Computed values

C5H8FNO2 in No. 19 / r²SCAN+rVV10 / mean Bader charge on carbon atoms 0.55 e / mean Bader charge on hydrogen atoms 0.20 e / mean Bader charge on oxygen atoms -1.28 e / mean Bader charge on nitrogen atoms -1.10 e / mean Bader charge on fluorine atoms -0.68 e